compound & space group & system & functional & remark & result \\
\hline
monoclinic Cu$_4$ZnCdSn$_2$S$_8$ & C2, monoclinic & +2% (001) biaxial strain & DFT-r2SCAN & - & V/N 21.0 A^3/atom \\
Co2Cu3 & R-3m & - & PET-OMat-S (machine-learned potential) & - & G$_H$ 64.72 GPa; VRH Young's modulus 171.2 GPa; C11 280.1 GPa; C12 118.7 GPa; C13 92.76 GPa; C33 283.3 GPa \\
tetragonal TaSiNi$_{12}$Ga$_2$ & I4/mmm, tetragonal & - & MACE-MPA-0 (machine-learned potential) & without LO-TO splitting & highest optical phonon frequency at Γ 276 cm-1 \\
SrAg2GeS2Se2 & P1 & P1 order with 56% unlike pairs & DFT-HSE06 & - & volumetric mass density 5.068 g/cm³; average nearest-neighbor distance 2.441 Å; unit-cell edge length a 6.936 Å; unit cell dimension b 7.204 Å; c-axis lattice parameter 7.843 Å \\
tetragonal Ni$_4$Au$_3$ & I4/mmm, tetragonal & non-spin-polarized & DFT-r2SCAN & - & DOS within ~0.4 eV of E$_F$ 1.342 states/eV per atom; ΔE relative to the ferromagnetic (FM) start 80.17 meV per Ni atom \\
cubic Cs$_6$TeSO$_8$F$_2$ & F$\bar{4}$3m, cubic & -3% (111) biaxial strain & DFT-PBEsol & - & conduction-band effective mass 0.88 m0 \\
Ag2Cr2TiSe6 & P-31m & - & DFT-PBEsol & - & V/N 20.0 A^3/atom \\
orthorhombic Cr$_3$Au$_5$ & Cmmm, orthorhombic & +3% equibiaxial strain in (001), other strain components zero & DFT-r2SCAN & not the ground state & DOS within ~0.2 eV of E$_F$ 0.442 states/eV per atom; degree of spin polarisation around E$_F$ 28.26 %; maximum site-projected spin moment 3.983 μ_B \\